Simulation summary

As_O in Al₂MgO₄ (I4₁/amd) (1 out of 16) was studied in LAK (remark: doubtful: it includes the strain energy of another functional's geometry), where its energy of substitution equals 10.70 eV. Al substituting for As in La4GeAs2 (I-42d) (1 in 8) was studied in r²SCAN, where its length of lattice vector a equals 9.317 Å, its c equals 9.310 Å, its avg. dopant–NN distance (8 neighbors) equals 3.276 Å and its per-atom volume change ΔV/V_0 equals 1.107 %. The (110) surface of Ni4Cu (I4/m) (3.9 Å film) was studied in PET-OMat-S (machine-learned potential), where its surface formation energy equals 2.56 J m⁻². P_S (site 3 of 3) in Ag₃TeS₃ (P2₁/m) (1 out of 12) was studied in r²SCAN, where its density of states within about 0.4 eV of the Fermi energy equals 0.182 states/eV per atom. Hᵢ⁰ in Sn₃Zr₂Se₁₀ (C2/m) (30-site supercell, all Δμ = 0 relative to the elemental phases) was studied in PBEsol (remark: doubtful: it includes the strain energy of another functional's geometry), where its defect formation enthalpy ΔH_f equals 0.31 eV. Pt₂Ni₂NbTa (Pmm2) was studied in PBEsol, where its D_calc equals 15.21 g cm⁻³, its mean NN distance equals 2.647 Å, its length of lattice vector a equals 3.744 Å, its b-axis length equals 8.211 Å, its c equals 5.548 Å and its average nearest-neighbor distance around Nb (CN = 12) equals 2.723 Å. Ag_Al⁰ in AlZn₅Ag₂ (I4/mmm) (supercell of 32 atoms) was studied in HSE06, where its density of states within about 0.4 eV of the Fermi energy equals 0.227 states/eV per atom. IrMnLiO₆ (P312) was studied in HSE06 (remark: doubtful: it includes the strain energy of another functional's geometry), where its formation energy equals -0.91 eV/atom. Within vdW-DF2, a slab cut parallel to the (110) plane of Al₂CuAg₃ (~9 Å thick, indexed on the ordered crystal's axes) (remark: doubtful) is found to have a density of states within about 0.2 eV of the Fermi energy of 0.321 states/eV per atom. Within HSE06, a (100) film of ZrTiAg (about 9 Å thick, with Cu for the outermost Ag) is found to have a net spin moment of 0.27 μB/atom. Sc2Zn3Si (Fmmm) was studied in LDA, where its mean atomic volume equals 15.8 A^3/atom. Within PBEsol, Li substituting for Cu in Au3Cu2 (I4/mmm) (1 in 10) is found to have an energy of substitution of -1.03 eV. the Al₃IrRu₂Sc₃(10-10) surface (P-62m) (11.7 Å slab) was studied in r2SCAN+SOC, where its density of states within about 0.2 eV of the Fermi energy equals 0.441 states/eV per atom. Within PET-MAD-S 1.6 (machine-learned potential), the Ru₂SrSiP(1 0 0) surface (I4mm) (6.2 Å slab) is found to have a surface formation energy of 1.82 J m⁻². Within r²SCAN, Cr_Tl⁰ in PbCr₂Tl₂O₈ (R-3m) (supercell of 26 atoms) is found to have a M_tot per cell of 5 Bohr magnetons. Within PET-OMat-S (machine-learned potential), FeTaGe (P6₃mc) is found to have an incompressibility of 163 GPa. The (110) surface of Ni3In4 (C2/m) (11.6 Å film) was studied in r2SCAN+rVV10 (remark: doubtful: it includes the strain energy of another functional's geometry), where its surface formation energy equals 1.38 J m⁻². A neutral S-on-Te antisite (site 5 of 5) in Cd2Hg4STe5 (P3m1) (36-atom cell) was studied in TM, where its calculated occupied-unoccupied gap equals 0.000 eV. Na4Se3S (P3m1) was studied in SevenNet-0 (machine-learned potential), where its incompressibility equals 21 GPa. Within r²SCAN, the (100) surface of Zr2PdSi2 (Immm) (7.6 Å film) is found to have a density of states within about 0.2 eV of the Fermi energy of 0.783 states/eV per atom. Within optB88-vdW, V_H⁰ (site 1 of 2) in CaH₄SeO₆ (C2/c) (supercell of 24 atoms) is found to have a calculated occupied-unoccupied gap of 0.941 eV. A neutral Sn vacancy in V2FeNiSn2 (I-42d) (24-atom cell, from the pure elements) was studied in r²SCAN (remark: doubtful: it includes the strain energy of another functional's geometry), where its defect formation enthalpy ΔH_f equals 3.09 eV. Within PBEsol+DMFT, a neutral H interstitial in MnIn2SnO6 (R3) (40-atom cell) is found to have a maximum PM-phase persistent d-shell moment of 4.838 Bohr magnetons and a largest instantaneous d-shell magnetic moment of 4.855 Bohr magnetons. Ir3Se2Te4 (C2/m) was studied in LAK, where its calculated energy band gap equals 0.00 eV.